At the PBEsol level, CoPd3Ni4 in P4/mmm shows a bulk modulus of 216 GPa.
According to PET-OMat-S (machine-learned potential), TiRu2In in Fm-3m has a bulk modulus of 186 GPa.
According to PET-OMat-S (machine-learned potential), ScZr3 in P4/mmm has a bulk modulus of 74 GPa.
At the PET-OMAD-S (machine-learned potential) level, Ba7SrO8 in P-6m2 shows a bulk modulus of 72 GPa.